First-principles data

At the r²SCAN level, hexagonal Zr3Ta2Ga3 (space group P6_3/mcm) shows a mean Bader basin volume (Zr) of 17.3 Å³, a mean Bader basin volume (Ta) of 17.9 Å³ and a mean Bader basin volume (Ga) of 20.8 Å³. At the r²SCAN level, Sr2ZrF8 (space group C2/m) shows a mean Bader basin volume (Sr) of 15.9 Å³, a mean Bader basin volume (Zr) of 9.6 Å³ and a mean Bader basin volume (F) of 13.2 Å³. According to r²SCAN, monoclinic Np2Tc3Ge4 (space group P2_1/c) has a mean Bader basin volume (Np) of 20.1 Å³, a mean Bader basin volume (Tc) of 17.4 Å³ and a mean Bader basin volume (Ge) of 17.2 Å³. At the r²SCAN level, orthorhombic Cu4Au3Zn4 (space group Immm) shows a mean Bader basin volume (Cu) of 12.2 Å³, a mean Bader basin volume (Au) of 19.2 Å³ and a mean Bader basin volume (Zn) of 11.6 Å³.